Simulation summary

r²SCAN predicts that Os₃Mg/a-Al₂O₃ (remark: a learned potential made the glass) has a Φm,vac (separated metal slab) of 3.369 eV and a W_sep (unrelaxed) of 2.061 J/m².
r²SCAN predicts that crystalline Ta₃TiN₄/a-HfO₂, with 7 interfacial O atoms per nm² (remark: a learned potential made the glass) has a Φm,vac (separated metal slab) of 6.588 eV.
r²SCAN predicts that Pb₃Sc/a-Al₂O₃ (remark: a learned potential made the glass) has a Φm,vac (separated metal slab) of 3.596 eV and a W_sep (unrelaxed) of 0.903 J/m².
r²SCAN predicts that Cd₃Hf/a-ZrO₂ (remark: a learned potential made the glass) has a Φm,vac (separated metal slab) of 3.784 eV and a W_sep (unrelaxed) of 1.341 J/m².